WSe2, ultrathin sheet
functional: PET-OMAD-S (machine-learned potential)
softest optical mode frequency at q = 0 (negative if unstable): 168.2 cm-1